* clean copper (100) surface, ordered monolayer of the thiol C18H38S (R-SH → RS* + ½ H2, R = octadecyl), 3.94 × 10¹⁴ molecules/cm², 1 per cell: r²SCAN+rVV10 on rev-vdW-DF2 geometries (remark: not checked against measurements; without the metal adatoms that real thiolates bind) grafting energy per molecule from the vapour onto the ungrafted surface (favourable when negative) -3.24 eV
* TiO2 in the rutile structure with Ge occupying 1 of the Ti sites in 8 formula units, pseudomorphic (110) film on RuO2, Cm symmetry, referred to the ideal rutile axes with a ≤ b: DFT-PBEsol (remark: not checked against measurements; for one orientation of the dopants) cell length a 4.485 Å, unit cell parameter b 4.485 Å, unit cell parameter c 3.094 Å, V/Z 31.12 Å³, max(abs(α − 90°), abs(β − 90°), abs(γ − 90°)) 0.8 °
* amorphous Si3N4 surface with 4.3 NH2 nm⁻² and 4.3 NH nm⁻², reaction N-H* + Ru(EtCp)(NC4H4) → N-Ru(EtCp)* + pyrrole (Ru(EtCp)(NC4H4) = (ethylcyclopentadienyl)(pyrrolyl)ruthenium) at a full inhibitor layer of acetic acid (bound by AcOH + NH2* → C2H3O2* + NH3; 4.3 per nm²), surface cell area 1.16 nm², p = 10 Pa: transition-state theory on HSE06-D3(BJ)//r²SCAN+rVV10 (remark: not checked against measurements; its edge-sharing tetrahedra may be unusually reactive; one patch of a glass that a learned potential made; the slab has a lower form; with estimated vibrations) common logarithm of the net per-site reaction rate in s⁻¹ at 150 °C, competition from other reactions ignored -19.9, common logarithm of the net per-site reaction rate in s⁻¹ at 250 °C, competition from other reactions ignored -16.0, common logarithm of the net per-site reaction rate in s⁻¹ at 350 °C, competition from other reactions ignored -13.7
* a-InGaZnO4 at a low density of 4.75 g/cm³, O atom (bonded to 1 In and 2 Ga; 3.20 Å from the defect) at an O vacancy (charge 0; the missing O was bonded to 1 In, 2 Ga and 1 Zn; nearest metals Ga at 1.6 Å, In at 2.1 Å, Ga at 2.2 Å, Zn at 2.5 Å and Ga at 2.9 Å): DFT-r2SCAN (remark: not checked against measurements; a learned potential made the glass; with the core hole its sign may differ) initial-state O 1s core-level binding energy shift relative to the O average in the defect-free film -0.41 eV, defect-induced initial-state shift in the O 1s binding energy of the same atom -0.36 eV
* wurtzite zinc oxide (space group P63mc), Ru_Zn defect, charge +3, spin 1/2, about Cs symmetry, nucleus: Ru with 5 O at 1.77 to 2.08 Å, part of the defect and with the most spin: PBEsol on HSE06 geometries site spin magnetisation (Voronoi-cell integration) 0.612 electrons
* (0001)-oriented α-Al2O3 with a hydroxylated surface (15.3 bridging OH sites/nm²), band of the bend of OH bonded to two Al (mixed with the bend of OH bonded to two Al and Hf; the higher in wavenumber of 2 such; 5 modes per cell) at the reacting site after the step O-H* + HfI4 → O-HfI3* + HI, computational cell 1.4 nm² in area: r²SCAN+rVV10 (remark: such values missed their lab check in r2SCAN+rVV10; the product may have lower forms) mean harmonic wavenumber weighted by IR intensity 900 cm⁻¹, harmonic band position after H → D exchange 703 cm⁻¹
* reaction Ti(CH3CH(CH3)O)2* → Ti(CH3CH(CH3)O)* + CH3CH(CH3)O* on N/Ti-terminated TiN(100): harmonic transition-state theory on optB88-vdW//rev-vdW-DF2 (remark: the same calculation in rev-vdW-DF2 missed its lab check on barriers) log10(k_1/s⁻¹), forward step, T = 200 °C -9.5, log10(k_1/s⁻¹), forward step, T = 300 °C -5.6, log10(k_1/s⁻¹), forward step, T = 400 °C -2.9, log10 of the backward rate constant in site⁻¹ s⁻¹ at 300 °C and unit coverages 10.0
* ZrCl4 adsorbed on bare Si(100), with buckled dimers (p(2×2)), coverage 0.85 per nm², intact: ωB97M-V//r²SCAN+rVV10 (remark: the same calculation in r2SCAN+rVV10 missed its lab check; partly dissociated, with a bond stretched by over 18%; at best metastable, as a reacted form is lower in r2SCAN+rVV10) adsorption energy (negative if bound) -1.82 eV
* aqueous cleavage of the Al-F bond of [AlF(H2O)4-F]⁺ by F⁻, 3 extra explicit H2O, [etchant] = 1 M, incoming ligand coordinates to the metal first: r²SCAN-D4/SMD//B3LYP-D4 (remark: this method missed its lab check; the change with temperature is unreliable; ωB97M-V's barriers on metals are below measured ones) lg(k/s⁻¹) per bond from Eyring theory at 80 °C and c(etchant) = 1 mol/L 4.1
* AlMe3 adsorbed on AlN(10-10), with one F on each top Al and one H on each top N, not dissociated, surface concentration 1.08E14 cm-2: RPBE-D3//r²SCAN+rVV10 (remark: not checked against measurements; counts from the monomer, though the vapour can be largely dimers) adsorption energy (negative if bound) -0.73 eV
* gaseous Ga(NCO)3⁺, doublet, cation of: tris(isocyanato)gallium: ωB97X-D3(BJ) minimum Ga–N distance between central atom and ligand 1.761 Å, longest Ga–N distance from the central atom to a ligand 2.004 Å, narrowest N–Ga–N angle 102 °, largest nitrogen–gallium–nitrogen bond angle 155 °
* reaction C2H4* → 2 CH2* on Ni-terminated δ-Ni2Si(100) (axes b < a < c): rev-vdW-DF2 (remark: not checked against measurements) reaction energy at infinite separation of the adsorbed species 1.03 eV
* methylated amorphous SiO2 with 2.8 Si-CH3/nm² and 1.4 OH/nm² (model of SiOCH), reaction [CHO2]* + Ru(tmm)(CO)3 → [CHO2]Ru(tmm)(CO)2* + CO (Ru(tmm)(CO)3 = tricarbonyl(trimethylenemethane)ruthenium) at a full inhibitor layer of HCOOH (bound by HCOOH + OH* → CHO2* + H2O; 1.4 per nm²), less one molecule per cell,, surface cell area 1.45 nm², p = 10 Pa: transition-state theory on rev-vdW-DF2//r²SCAN+rVV10 (remark: not checked against measurements; from a constrained structure, not a true saddle; one patch of a glass that a learned potential made; the slab may have a lower form; with estimated vibrations) common logarithm of the net per-site reaction rate in s⁻¹ at 150 °C, competition from other reactions ignored -18.6, common logarithm of the net per-site reaction rate in s⁻¹ at 250 °C, competition from other reactions ignored -15.1, common logarithm of the net per-site reaction rate in s⁻¹ at 350 °C, competition from other reactions ignored -12.8
* H2O adsorbed on bare NiAl(110), coverage 1.08 per nm², intact: r²SCAN+rVV10 minimum O-Al distance between adsorbate O and surface Al 2.04 Å, largest Δr(O–H) upon adsorption 0.011 Å
* coherently strained 2 ML Cu overlayer on Ru(0001): DFT-PBEsol (remark: the added element's arrangement is assumed) work function φ 4.6 eV
* elementary step CH3NH2* + * → CH3NH* + H* on C54-TiSi2(111) with Si termination: harmonic transition-state theory on RPBE//rev-vdW-DF2 log10(k_1/s⁻¹), forward step, T = 200 °C 4.3, log10(k_1/s⁻¹), forward step, T = 300 °C 5.8, log10(k_1/s⁻¹), forward step, T = 400 °C 6.8, log10 of the backward rate constant in site⁻¹ s⁻¹ at 300 °C and unit coverages 3.0, log10 of the reactive sticking coefficient at 300 °C -9.9